Simulation summary

Crystal, System, Theory, Remark, Core-level Hf 4f7/2 binding-energy shift (relative to the substrate's own line) [eV], Initial-state part of the Hf 4f7/2 shift (relative to the substrate's own line) [eV], Final-state (screening) part of the Hf 4f7/2 shift (relative to the substrate's own line) [eV]
"hydroxylated monoclinic HfO2(-111) surface (2.3 terminal OH/nm², 2.3 bridging OH/nm²)", "surface Hf atom (bonded to 6 O, and to O of the adsorbate; 1.6 Å below the adsorbate-free surface's top heavy atom) beside intact adsorbed SiMe3(OEt), adsorbed at a surface density of 0.76 × 10¹⁴ per cm²", r²SCAN ΔSCF on r²SCAN+rVV10 geometries, "its lab check passed, but had no case like this; less sure for a transition metal in a compound", 0.32, 0.24, 0.08